Calculated properties

Task: estimate the DFT (r2SCAN) result for the (101) face of tetragonal LaScSi (I4/mmm, #139) (terminated by La over Sc).
Answer: E_vac − EF 2.93 eV

Q: What does DFT (r2SCAN) give for the (111) face of C15 YPt2 (terminated by Y over Pt)?
A: The E_vac − EF is 3.78 eV.

Q: What does DFT (r2SCAN) give for the (001) face of monoclinic Ba2InIrO6 (C2/m, #12) (terminated by a half layer of In over O)?
A: The E_vac − EF is 4.20 eV.

Q: What does DFT (r2SCAN) give for the (001) surface of CaPt2Ge2 (P4/nmm) (ending in Ca over Pt)?
A: The E_vac − EF is 2.24 eV.

Task: estimate the DFT (r2SCAN) result for the (010) face of monoclinic IrGe2 (C2/m, #12) (terminated by IrGe2 over IrGe2).
Answer: E_vac − EF 4.72 eV

Task: estimate the DFT (r2SCAN) result for the (0001) face of Hf2SnC MAX phase (terminated by Hf over C).
Answer: E_vac − EF 4.67 eV

Task: estimate the DFT (r2SCAN) result for the (210) surface of V8N (P42/mnm) (ending in V (out of 3 V) over V, N and 3 V).
Answer: E_vac − EF 4.01 eV

Task: estimate the DFT (r2SCAN) result for the (100) face of orthorhombic Ca3Au3In (Pnma, #62) (terminated by Ca over Au).
Answer: E_vac − EF 3.10 eV

Task: estimate the DFT (r2SCAN) result for the (10-10) face of trigonal Nb7S8 (P3m1, #156) (terminated by 2 S over 2 Nb).
Answer: E_vac − EF 4.24 eV

Task: estimate the DFT (r2SCAN) result for the (101) face of orthorhombic NdPtGa (Pnma, #62) (terminated by NdPt over Nd).
Answer: E_vac − EF 2.90 eV

Task: estimate the DFT (r2SCAN) result for the (11-20) face of hexagonal La2YMg6 (P6/mmm, #191) (terminated by Mg (out of 3 Mg) over 2 Mg (out of 3 Mg) and La2Y).
Answer: E_vac − EF 3.35 eV

Task: estimate the DFT (r2SCAN) result for the (0001) face of hexagonal La3PdAg2In3 (P-62m, #189) (terminated by La3Pd over Ag2In3).
Answer: E_vac − EF 2.72 eV

Task: estimate the DFT (r2SCAN) result for the (103) face of tetragonal Ta3Pd2 (I4/mmm, #139) (terminated by a half layer of Ta over Ta and Pd).
Answer: E_vac − EF 3.96 eV

Q: What does DFT (r2SCAN) give for the (001) surface of YPdPtSi2 (P4/nmm) (ending in Y over Si)?
A: The E_vac − EF is 2.65 eV.

Task: estimate the DFT (r2SCAN) result for the (011) surface of Ag2Te2O7 (Imma) (ending in O over 2 O).
Answer: E_vac − EF 6.03 eV

Q: What does DFT (r2SCAN) give for the (110) face of skutterudite RhP3 (terminated by P over 2 P)?
A: The E_vac − EF is 4.97 eV.

Task: estimate the DFT (r2SCAN) result for the (111) face of cubic Sc3SnC (Pm-3m, #221) (terminated by Sc3Sn over C).
Answer: E_vac − EF 3.85 eV

Task: estimate the DFT (r2SCAN) result for the (101) face of orthorhombic YNiGa (Pnma, #62) (terminated by Y over YNi).
Answer: E_vac − EF 2.98 eV

Q: What does DFT (r2SCAN) give for the (110) face of tetragonal Ti2NbBi (P4/mmm, #123) (terminated by Ti2NbBi over Ti2NbBi)?
A: The E_vac − EF is 4.17 eV.

Q: What does DFT (r2SCAN) give for the (10-10) face of trigonal La9In3C2 (P-3m1, #164) (terminated by 2 La over LaInC, 2 La and LaInC)?
A: The E_vac − EF is 2.60 eV.

Task: estimate the DFT (r2SCAN) result for the (10-10) face of C14 TaCr2 (terminated by Ta2Cr over 2 Cr).
Answer: E_vac − EF 4.34 eV

Task: estimate the DFT (r2SCAN) result for the (10-11) face of hexagonal Zr5Pt3 (P6_3/mcm, #193) (terminated by ZrPt over Zr).
Answer: E_vac − EF 3.74 eV

Task: estimate the DFT (r2SCAN) result for the (010) face of orthorhombic ScFe6Ga6 (Immm, #71) (terminated by ScGa4 over Ga).
Answer: E_vac − EF 4.61 eV

Task: estimate the DFT (r2SCAN) result for the (100) face of monoclinic CoTi2S4 (C2/m, #12) (terminated by 2 S over Ti).
Answer: E_vac − EF 5.63 eV